First-principles data

* PbMgSeTe in R3m, Ga_{Pb} center, site fraction 1/7: r2SCAN substitution energy E_sub 1.00 eV
* Al3InN4 in P-43m, Ga_{In} center, site fraction 1/4: SevenNet-l3i5 (machine-learned potential) substitution energy E_sub -1.57 eV
* SiO2 in P6322, Ge_{Si} center, site fraction 1/12: PBEsol substitution energy E_sub 3.76 eV
* Ga2AlAs3 in Imm2, Te_{As} center (next to 2 Al and 2 Ga), site fraction 1/15: PBE (remark: doubtful) substitution energy E_sub 0.93 eV
* Sn3Ge4SeTe6 in Cm, Al_{Ge} center (site 1 of 4), site fraction 1/12: rev-vdW-DF2 (remark: doubtful: it includes the strain energy of another functional's geometry) substitution energy E_sub 0.06 eV
* Al8As7Sb in C2, Ga substituting for Al (site 2 of 4), 1 in 16: PET-OMat-S (machine-learned potential) substitution energy E_sub 0.23 eV
* Na3CaYSe4 in P-43m, Pb_{Y} center, site fraction 1/4: PET-OMat-S+D3(BJ) (machine-learned potential) substitution energy E_sub 3.80 eV
* TiN in I4/mmm, O_{N} center, biaxial ε∥ = -1% on (001), doping level 1/16: SevenNet-l3i5 (machine-learned potential) substitution energy E_sub -1.30 eV